DFT results

Compound  Space group  Case  Theory  Remark  Result
hexagonal B2Ir3Lu  P6/mmm  (11-20) top surface, current in that plane and perpendicular to [0001], single crystal with fully diffuse surfaces  RPBE + a Boltzmann size-effect model  not checked against measurements; its bulk resistivity comes from a calculation that missed its lab check; the phonons aren't converged; the lattice has imaginary phonons at 295 K in one or more functionals  thin-film resistivity at 295 K (5 nm thick) 144 μΩ cm; thin-film resistivity at 295 K (10 nm thick) 130 μΩ cm; thin-film resistivity at 295 K (20 nm thick) 122 μΩ cm
Cu3Au-type HfIr3  -  averaged over orientations, single crystal with fully diffuse surfaces  r2SCAN with spin–orbit coupling + a Boltzmann size-effect model  not checked against measurements; its bulk resistivity comes from a calculation that missed its lab check  thin-film resistivity at 295 K (5 nm thick) 22.3 μΩ cm; thin-film resistivity at 295 K (10 nm thick) 17.8 μΩ cm; thin-film resistivity at 295 K (20 nm thick) 15.5 μΩ cm; thin-film resistivity at 295 K (50 nm thick) 14.0 μΩ cm
C49 zirconium disilicide  -  (100) top surface, current in that plane and perpendicular to [001], single crystal with fully diffuse surfaces  r2SCAN + a Boltzmann size-effect model  not checked against measurements; its bulk resistivity comes from a calculation that missed its lab check  thin-film resistivity at 295 K (5 nm thick) 71.6 μΩ cm; thin-film resistivity at 295 K (10 nm thick) 53.7 μΩ cm; thin-film resistivity at 295 K (20 nm thick) 43.7 μΩ cm
orthorhombic Rh2Si  Pnma  (011) top surface, current along [100], single crystal with fully diffuse surfaces  r2SCAN + a Boltzmann size-effect model  not checked against measurements; its bulk resistivity comes from a calculation that missed its lab check  thin-film resistivity at 295 K (5 nm thick) 77.1 μΩ cm; thin-film resistivity at 295 K (10 nm thick) 68.4 μΩ cm; thin-film resistivity at 295 K (20 nm thick) 64.1 μΩ cm